DFT results

1. AlMo3 (space group Pm-3n), interstitial argon atom, most stable site, Ar next to 3 Mo and 2 Al: r2SCAN shortest Ar-Mo distance 2.23 Å, shortest Ar-Al distance 2.42 Å, distance of Ar from the nearest ideal Mo site 1.75 Å